First-principles data

Crystal  Space group  Case  Functional  Remark  Result
Mg4Ta6Mo6Ga2C9  C2/m  -  r2SCAN  -  net magnetic moment 0.0 μB/atom
TiNb6MoO20(1 0 0) surface  Pm  -  band alignment in G0W0 (on r²SCAN's bands)  from the mean of two faces 0.6 eV apart  ionisation energy by G0W0 8.21 eV; electron affinity by G0W0 at the most stable face 4.83 eV
LiV2Mo2O8(AsO4)  P21/c  (001) surface  r²SCAN+rVV10  -  ionization energy 4.3 eV
KH2S3  P1  -  r²SCAN+rVV10  -  hole self-trapping energy 0.70 eV; depth of the self-trapped hole's level 1.78 eV
Ba4Ga2HfTeO12  C2/m  -  r2SCAN  -  volume 14 Å³/atom
InGaTe3  Cc  (010) surface  r²SCAN+rVV10  -  surface energy 0.4 J/m2
Ca2Mg2ThGe3O12  I4_1/acd  -  r2SCAN  -  net magnetic moment 0.0 μB/atom
TiTa3Si2(2 1 0) surface  P2_1/m  -  r2SCAN  -  work function 4.5 eV
Hf2GeTe2  P-3c1  -  r²SCAN+D4  -  density 8.43 g/cm³; energy above competing phases 24 meV/atom; states at Fermi level 0.26 per eV per atom
Zn2Fe3RhO8  R-3m  -  r²SCAN+U  -  shear modulus 67 GPa; Young's modulus 180 GPa
LiAgBeGeS4  Pc  -  HSE06  -  net magnetic moment 0.0 μB/atom
FePt8  I4/mmm  -  r2SCAN  -  volume 15 Å³/atom